HSE06 ΔSCF predicts that an O atom (bonded to 2 Si at 1.63 to 1.64 Å with an angle of 134°; 4.0 Å from the defect's centre; 2.6 Å into the amorphous SiO2 from the interface) at an O vacancy (charge 0; 5.6 Å into the amorphous SiO2 from the interface) in a stack of SiO2 on Si0.5Ge0.5(001) strained to Si (remark: atoms' shifts narrowly missed their lab check; one small model of the interface; the alloy is an ordered stand-in) has an O 1s core-electron binding energy shift (ΔCEBE), zeroed at the interior average of the amorphous SiO₂ film without the defect of -0.05 eV.